Computed values

Crystal & Space group & System & Functional & Median mean free path of heat-carrying phonons [nm] & Median v$_g$ (heat carriers) [km/s] & Median heat-carrier lifetime [ps] \\
\hline
BaGe$_2$P$_2$ & P4$_2$mc & T = 300 K & r2SCAN & 69 & 2.6 & 28 \\
Al$_2$MnTe$_4$ & I$\bar{4}$2m & T = 600 K & r2SCAN+rVV10 & 28 & 1.7 & 15 \\
Gd$_2$O$_2$Te & I4/mmm & T = 600 K & r2SCAN & 2.6 & 2.4 & 1.3 \\
BiMgSr$_2$Sb & Cmc2$_1$ & T = 600 K & r2SCAN+rVV10 & 14 & 1.6 & 7.4 \\
BaY2Se4 & Pnma & at 300 K & r2SCAN+rVV10 & 24 & 2.0 & 11 \\
Sn$_{12}$SrNa$_{10}$ & I$\bar{4}$3m & T = 300 K & r2SCAN & 27 & 1.4 & 19 \\
SnMgCaO$_4$ & Imma & T = 300 K & r2SCAN & 37 & 3.5 & 9.8 \\
Os$_4$CeP$_{12}$ & Im$\bar{3}$ & T = 300 K & r2SCAN & 150 & 3.5 & 46 \\